Simulation summary

Compound & Symmetry & Theory & Rigidity modulus [GPa] & E [GPa] \\
\hline
K$_2$CuCl$_5$ & I4mm & r2SCAN+rVV10 & 6 & 16 \\
CeIrSi$_3$ & I4mm & r2SCAN & 71 & 180 \\
Li$_3$Ba$_2$MgSb$_4$ & P-4m2 & r2SCAN+rVV10 & 28 & 69 \\
ZrNiH3 & Cmcm & r2SCAN & 74 & 192 \\
Ni5Rh6 & P-1 & r2SCAN+rVV10 & 115 & 298 \\
InAsSe & Pnma & r2SCAN+rVV10 & 13 & 33 \\
Ba2Sc2O5 & Ima2 & r2SCAN & 51 & 131 \\
MoCoCa$_{2}$O$_{6}$ & C2/m, #12 & r2SCAN+U & 65 & 171 \\